First-principles data

Q: What does PBEsol give for the band of the O-H stretch of weakly hydrogen-bonded OH bonded to Si (the higher in wavenumber of 2 such; 2 modes per cell) at the reacting site before the step Hf-O-H* + ZrCl4 → Hf-O-ZrCl3* + HCl (earlier: HfCl4 binds at O-H and loses Cl as HCl, then H2O replaces the grafted group's Cl with OH, releasing HCl (three times)) on α-cristobalite SiO2(101) with 4.9 single silanols per nm² (1.6 nm² cell) (remark: such values missed their lab check in r2SCAN+rVV10)?
A: The harmonic wavenumber (intensity-weighted mean) is 3605 cm-1.

Q: What does r²SCAN+rVV10 give for the band of the Si-H stretch of SiH bonded to three Si (2 modes per cell) at the reacting site after the step SiHCl3(g) → SiHCl2* + Cl* (at two bonded surface atoms (bare Ge and bare Ge)) on H-terminated Si(110) (apart from the reaction site) (computational cell 1.3 nm² in area) (remark: the product may have lower forms)?
A: The harmonic wavenumber (intensity-weighted mean) is 2186 cm-1, the anharmonic wavenumber (Morse estimate) is 2109 cm-1 and the harmonic wavenumber with D in place of H is 1572 cm-1.

Q: What does r²SCAN+rVV10 give for a gain peak (mostly the antisymmetric Si-H stretch of SiH2 bonded to two O) in the infrared difference spectrum (after less before, reacting groups only, field normal to the surface, 20 cm-1 line width) of the step O-SiH2(NEt2)* + H2O → O-SiH2(OH)* + HNEt2 (earlier: SiH2(NEt2)2 binds at O-H and loses NEt2 as HNEt2) on amorphous InGaZnO4 with 6.9 OH/nm² (computational cell 1.2 nm² in area) (remark: such values missed their lab check in r2SCAN+rVV10; one small patch, and a learned potential made the glass; the product may have lower forms)?
A: The harmonic wavenumber is 2114 cm-1.

Task: estimate the rev-vdW-DF2 result for the band of the symmetric C-H stretch of CH3 bonded to N (3 modes per cell) at the reacting site before the step N-Hf(NH2)(NMe2)2* + NH3 → N-Hf(NH2)2(NMe2)* + HNMe2 (earlier: Hf(NMe2)4 binds at N-H and loses NMe2 as HNMe2, then NH3 replaces the grafted group's NMe2 with NH2, releasing HNMe2) on β-phase Si3N4 (0001) surface with areal densities of 6.0 NH2/nm² and 6.0 NH/nm² (computational cell 1.5 nm² in area) (remark: such values missed their lab check in r2SCAN+rVV10).
Answer: harmonic wavenumber (intensity-weighted mean) 2825 cm-1

Task: estimate the rev-vdW-DF2 result for the band of the umbrella of CH3 bonded to N (mixed with the antisymmetric deformation of CH3 bonded to N; 7 modes per cell) at the reacting site after the step Ti(NMe2)4 → Ti(NMe2)3* + NMe2* on bare Ru(0001) (1.0 nm² cell) (remark: such values missed their lab check in r2SCAN+rVV10; the product may have lower forms).
Answer: harmonic wavenumber (intensity-weighted mean) 1390 cm-1